First-principles data

Q: What does r2SCAN meta-GGA give for intermetallic Fe₆CoPt₁₂ [R3̄]?
A: The ΔHf is -0.26 eV/atom.

Q: What does r2SCAN meta-GGA give for La2Pt4Sn3As [P-4m2]?
A: The ΔHf is -0.95 eV/atom.

Q: What does r2SCAN meta-GGA give for the magnesium palladium boride MgPd₃B [Cm]?
A: The ΔHf is -0.48 eV/atom.

Task: estimate the r2SCAN+U+rVV10 result for the rubidium nickel cobalt chloride RbNiCoCl₆ [P312].
Answer: ΔHf -1.15 eV/atom

Task: estimate the r2SCAN+rVV10 result for ordered LaSe₀.₂S₀.₈ [Immm].
Answer: ΔHf -2.42 eV/atom

Q: What does r2SCAN+rVV10 give for La8Bi3Sb3 [C2]?
A: The ΔHf is -1.23 eV/atom.

Q: What does r2SCAN+rVV10 give for the lanthanum magnesium telluride La₂MgTe₄ [I4̄2d]?
A: The ΔHf is -1.55 eV/atom.

Task: estimate the r2SCAN meta-GGA result for Y₃Ge₂S [Immm].
Answer: ΔHf -1.42 eV/atom

Q: What does r2SCAN meta-GGA give for the strontium cerium technetium nitride SrCeTcN₄ [P2₁/m]?
A: The ΔHf is -0.95 eV/atom.

Q: What does r2SCAN meta-GGA give for intermetallic Ca₈Mg₂Ni [C2/m]?
A: The ΔHf is 0.01 eV/atom.

Task: estimate the r2SCAN+rVV10 result for the potassium cerium silver selenide KCeAgSe₃ [P2₁/m].
Answer: ΔHf -1.39 eV/atom

Q: What does r2SCAN+U give for the potassium uranium chloride K₅U₂Cl₁₂ [C2/m]?
A: The ΔHf is -2.21 eV/atom.

Task: estimate the r2SCAN meta-GGA result for intermetallic Ba₂CaSn₂ [C2/m].
Answer: ΔHf -0.76 eV/atom

Q: What does r2SCAN meta-GGA give for the nickel iridium phosphide NiIrP [F4̄3m]?
A: The ΔHf is -0.52 eV/atom.

Task: estimate the r2SCAN meta-GGA result for the strontium phosphide Sr₂P₃ [Pnna].
Answer: ΔHf -0.96 eV/atom

Task: estimate the r2SCAN meta-GGA result for YHf3Zr2N6 [C2/m].
Answer: ΔHf -1.93 eV/atom